Calculations on Tl$_{2}$PdBr$_{5}$Cl [Cm] with r2SCAN+rVV10 yield a mean atomic volume of 28.5 Å^3/atom.
With PBE, we obtain for Na$_{2}$MnFeH$_{6}$ [P$\bar{3}$m1] a calculated lowest direct bandgap of 0.55 eV.